Calculated properties

r2SCAN meta-GGA run on Hf3Ti [P-6m2] finished: formation energy = 0.04 eV/atom
r2SCAN meta-GGA run on KO3Te [I4] finished: atomic volume = 15.7 A^3/atom
r2SCAN meta-GGA run on Er2HfS4Se [Pnma] finished: formation energy = -2.12 eV/atom
r²SCAN+U run on Ni4VO4(PO4)F2 [P21/c], temperature: 300 finished: Γ_4ph/Γ_total of heat-carrying phonons at 300 K (r2SCAN+U, BTE) = 8.5 %, mean free path at which the normalized cumulative κph reaches 0.5 at 300 K in r²SCAN+U BTE calculations = 21.2 nm
r²SCAN+rVV10 run on KPZn [P6_3/mmc] finished: bulk modulus B0 = 44 GPa
r²SCAN+rVV10 run on Ca2ZnC6 [P-3m1] finished: atomic volume = 14.4 A^3/atom
r2SCAN meta-GGA run on Ga8Ge [Fmmm] finished: width of the spectral range with hyperbolic behavior = 0.00 eV, CIE 1976 a,b chroma = 1, CIE L* = 95, a* = 0.00, b* value = 0.0, smallest eigenvalue of the plasma frequency tensor = 9.03 eV
r²SCAN+U run on O9Ti2Zr7 [P-62m] finished: maximum local magnetic moment = 0.83 μ_B, saturation magnetic polarisation Js = 0.00 T, unsigned degree of spin polarisation at EF = 0.00 %, lowest energy among non-FM spin configurations, referenced to FM = -99 meV per magnetic atom